formula & case & theory & remark & result \\
\hline
bare (111) face of copper & reaction CoCp2 → Co(C5H5)* + C5H5* (CoCp2 = bis(cyclopentadienyl)cobalt) at a full inhibitor layer of butanethiol (bound by BuSH → C4H9S* + ½ H2; 6.1 per nm²), less one molecule per cell,, surface cell area 1.48 nm² & rev-vdW-DF2//r2SCAN+rVV10 & not checked against measurements; a surface atom is drawn up, over an unknown barrier; from a constrained structure, not a true saddle & transition-state energy (relative to the separated reactants) 3.60 eV; activation barrier (from the adsorbed state) 4.00 eV; shift of the transition-state energy by the inhibitor (inhibited less uninhibited surface, each at its best site) 2.86 eV \\
Al–Mo pair (neutral atoms, isolated) & lowest potential curve found, separated-atom asymptote set to zero & scalar-relativistic MP2 & not checked against measurements & interaction energy (2.2 Å apart) -0.457 eV; interaction energy (2.4 Å apart) -0.782 eV \\